According to r2SCAN+U, K2NaNiF6 (I4/mmm) (remark: without LO-TO splitting) has a highest-frequency Γ mode without LO–TO splitting of 639 cm⁻¹.

According to r2SCAN + SOC, p-type carriers in trigonal silver hexafluorotitanate (P-31m) (remark: The holes are so heavy that they may hop rather than move in bands, which the calculation assumes) has a peak relaxation-time-normalized power factor at 300 K of 14 ×10¹⁰ W/(m K² s), a peak relaxation-time-normalized power factor at 600 K of 12 ×10¹⁰ W/(m K² s) and a peak relaxation-time-normalized power factor at 900 K of 10 ×10¹⁰ W/(m K² s).

At the DFT (r2SCAN) level, La13Gd3O24 (C2) (at 300 K) shows an a-axis lattice thermal conductivity of 5.8 W/(m K), a LTC along the b-axis of 6.0 W/(m K) and a κL along c of 6.0 W/(m K).

According to DFT (r2SCAN), trigonal ZnSiTeO6 (P-31c) has a root-mean-square displacement of oxygen along the c axis at 298 K of 0.072 Å and an rms vibrational amplitude of oxygen in a direction perpendicular to c at 298 K of 0.067 Å.

According to HSE06 + SOC, conduction electrons in monoclinic GeAsSe (C2/m) has a S (300 K, doping 1e+18 cm⁻³) of -525 μV/K, a S (300 K, doping 1e+19 cm⁻³) of -333 μV/K, a S (300 K, doping 1e+20 cm⁻³) of -162 μV/K and a S (300 K, doping 1e+21 cm⁻³) of -45 μV/K.

At the hybrid DFT (HSE06) level, orthorhombic Ba5Ga6O14 (Cmc21) shows a high-frequency dielectric constant ε∞ of 3.23, a refractive index (RI) of 1.80, an optical birefringence of 0.016, an optical reflectivity at photon energies below Eg of 0.081 and an electronic polarizability volume of 41.3 Å³ per formula unit.

At the DFT (r2SCAN) level, orthorhombic Cu2Cr3HfS8 (Pmna) shows a phonon free energy at 50 K of 43 meV/atom, a phonon free energy at 100 K of 40 meV/atom, a phonon free energy at 200 K of 27 meV/atom, a phonon free energy at 298 K of 4 meV/atom, a phonon free energy at 600 K of -108 meV/atom and a phonon free energy at 1000 K of -314 meV/atom.

According to r2SCAN + SOC, holes in Nb2FePtSn2 (I-42d) (remark: The undoped crystal's own electrons and holes change the coefficient by 10 μV/K or more up to 10¹⁸ per cm³ at 600 K and up to 10¹⁹ at 900 K, and the second set's often at heavier doping and lower temperature too. Those values, of which some even have their sign reversed, hang on the gap, and on giving electrons and holes the same relaxation time. HSE06 gives these bands a gap of 1.08 eV) has a peak relaxation-time-normalized power factor at 300 K of 18 ×10¹⁰ W/(m K² s), a peak relaxation-time-normalized power factor at 600 K of 47 ×10¹⁰ W/(m K² s) and a peak relaxation-time-normalized power factor at 900 K of 68 ×10¹⁰ W/(m K² s).